Computed values

At the r2SCAN+rVV10 level, Ga-substituted wurtzite AlN (33.3% cation-site substitution) (stress-free, one quasi-random Al32Ga16N48 cell) shows a static k value perpendicular to the c-axis at fixed strain of 8.32 and a clamped static relative permittivity along the c axis of 9.51.
According to DFT (LDA), Hf-substituted perovskite BaTiO3 (5 Hf on Ti sites per 8 formula units) (one quasi-random cell, stress-free, space group Pm, pseudocubic axes a ≤ b ≤ c) (remark: not checked against measurements; includes local shifts around the defects) has an average a-axis polar displacement of titanium atoms of 0.000 Å, an average polar displacement of Ti along b of 0.098 Å and an average polar displacement of Ti along c of 0.099 Å.
At the ωB97M-V/SMD//B3LYP-D4 level, the first transition state in the aqueous cleavage of the Si-O bond of SiH(OH)2-OSiH3 (a cluster model of hydrogen silsesquioxane) by OH⁻ (3 further explicit waters, etchant at 1 mol/L, associative path; at this point: Si-O forms) shows a WBI of the Si–O bond to the leaving group of 0.64, an IAO partial charge of the central Si of 1.64 e, an intrinsic atomic orbital (IAO) charge of the departing oxygen of -1.04 e and a Si-O Wiberg bond order (forming bond) of 0.19.
At the DFT (PBEsol) level, the polar Pca2₁ phase of ZrO2 with 9.38 cat.% Ba and compensating vacancies on 4.69% of O sites (stress-free, one quasi-random Zr29Ba3O61 cell, single domain, axis 1 the long one and 3 along the polarization as counted from fluorite) (remark: not checked against measurements; the polar phase is strongly distorted) shows a piezoelectric coefficient e33 of -0.96 C/m², a piezoelectric coefficient e31 of -0.02 C/m², a piezoelectric coefficient e32 of -1.07 C/m², a piezoelectric coefficient e15 of 0.27 C/m² and a piezoelectric coefficient e24 of 0.45 C/m².
At the r2SCAN+rVV10 level, C5Me5H adsorbed on hydroxylated α-Al2O3(0001), with 15.3 bridging OH per nm² (coverage 0.73 per nm², intact) shows an adsorbate net charge from Bader analysis of 0.01 e and a VL shift upon adsorption of 0.05 eV.
According to CCSD(T)//ωB97X-D3(BJ), the gas-phase dissociation Si(nPr)F3 → SiF3 + nPr (remark: not checked against measurements) has a bond cleavage energy at 0 K of 4.23 eV.
At the DFT (r2SCAN) level, boron trapped by the aluminum vacancy in CuAl2 (copper dialuminide) (#140) (B next to 4 Al and 4 Cu) shows a ħω_min of the three B normal modes (frozen host) of 40 meV, a B LVM energy (middle of 3 modes, fixed host) of 52 meV and a ħω_max of the three B modes (fixed host) of 52 meV.
According to scalar-relativistic r2SCAN, the Tc–W pair (neutral atoms, isolated) (lowest electronic state found, spin-unrestricted) has a 2M_S at R = 0.35 Å of 1, a 2M_S at R = 0.45 Å of 3, a 2M_S at R = 0.5 Å of 3, a 2M_S at R = 0.6 Å of 3, a 2M_S at R = 0.7 Å of 3 and a 2M_S at R = 0.8 Å of 3.
According to optB88-vdW//rev-vdW-DF2, the reaction CH3C(CH2)CH3* → CH3C(CH)CH3* + H* on Cu(111) (remark: not checked against measurements) has a reaction energy with each species adsorbed separately of 0.80 eV.
At the DD-RSH-CAM level, a P substitutional on O (P_O) in alpha-quartz germanium(IV) oxide (remark: a further charge may be stable; this method missed its lab check) shows a q_max (stable charge states) of 5 e and a lowest thermodynamically stable charge state of -1 e.
According to r2SCAN+rVV10//rev-vdW-DF2, SiBrI* dissociation into SiI* and Br* on the Si-terminated C49-TiSi2(021) surface (a < c < b) (remark: not checked against measurements) has a reaction energy with each species adsorbed separately of -0.98 eV.
At the DFT (r2SCAN) level, a N substitutional on O (N_O) in cubic diindium trioxide (remark: this charge state isn't settled) shows a minimum N–O interatomic distance in charge state +3 of 1.30 Å, a Δr(N) from the lattice site, q = +3 of 0.86 Å, a minimum N–O interatomic distance in charge state +2 of 1.41 Å, a Δr(N) from the lattice site, q = +2 of 0.79 Å, a minimum N–In interatomic distance in charge state 0 of 2.14 Å and a Δr(N) from the lattice site, q = 0 of 0.11 Å.